Within rev-vdW-DF2, the band of the antisymmetric Hf-N stretch of N bonded to two C and Hf (mixed with the rock of CH3 bonded to C; one mode per cell) at the reacting site after the step Si-H* + Hf(NEtMe)4 → Si-Hf(NEtMe)3* + HNEtMe on Si0.5Ge0.5(100)-(2×1), with one H on each dimer atom (1.2 nm² cell) (remark: not checked against measurements; one random arrangement of the alloy; the product may have lower forms) is found to have an out-of-plane IR intensity per cell of 0.0 km/mol.
Within PBEsol, the band of the bend of OH bonded to Si (mixed with the motion of the slab's own bonds; Si-O stretch of OH bonded to Si; the lower in wavenumber of 2 such; 2 modes per cell) at the reacting site before the step O-HfCl3* + MeNH2 → O-HfCl2(NHMe)* + HCl (earlier: HfCl4 binds at O-H and loses Cl as HCl) on α-cristobalite SiO2(101) with 4.9 single silanols per nm² (1.6 nm² cell) (remark: not checked against measurements; less sure, as it couples to atoms that were held) is found to have an out-of-plane IR intensity per cell of 110 km/mol.